Calculated properties

With r2SCAN, we obtain for Hf₄N in P3̄m1, #164 a formation energy of -0.78 eV atom⁻¹. With r2SCAN+rVV10, we obtain for ZnNiP₂S₆ in P2/m, #10 a formation energy of -0.48 eV atom⁻¹. With B3LYP, we obtain for Bi5AlTiSi5O21 in P1 a formation energy of -2.38 eV atom⁻¹. Calculations on Ti₂Pb₂C in R3̄m, #166 with r2SCAN yield a formation energy of -0.43 eV atom⁻¹. Calculations on AuSbTe in P3m1 with r2SCAN yield a formation energy of -0.08 eV atom⁻¹. Calculations on GdAg₉Au₁₇ in Cm, #8 with r2SCAN yield a formation energy of -0.13 eV atom⁻¹. With r2SCAN+rVV10, we obtain for Mn₄GaSe₈ in F4̄3m, #216 a formation energy of -0.72 eV atom⁻¹. Calculations on Sr4Ca3Pd17 in P-43m with r2SCAN yield a formation energy of -0.60 eV atom⁻¹. Calculations on Ni₅SnSi in P4/mmm, #123 with r2SCAN yield a formation energy of -0.27 eV atom⁻¹. Calculations on Mg₂InAsTe₂ in P6₃mc, #186 with r2SCAN+rVV10 yield a formation energy of -0.78 eV atom⁻¹. Calculations on ilmenite-type NiTiO₃ with r2SCAN+U yield a formation energy of -2.48 eV atom⁻¹. When it is measured, the formation enthalpy is -287.35 kcal/mol (298 K). With r2SCAN, we obtain for RbTa2N3 in P-3m1 a formation energy of -0.98 eV atom⁻¹. With r2SCANh, we obtain for TlAg₈Mg₁₆Ga₇S₃₂ in P4̄2m, #111 a formation energy of -1.15 eV atom⁻¹. Calculations on Ta2W2As in Imm2 with r2SCAN yield a formation energy of -0.17 eV atom⁻¹. Calculations on VMo₂Si₆ in Immm, #71 with OFR2 yield a formation energy of -0.43 eV atom⁻¹. Calculations on Nb₁₄BeAl₆C₇ in P6₃/m, #176 with PBEsol yield a formation energy of -0.53 eV atom⁻¹.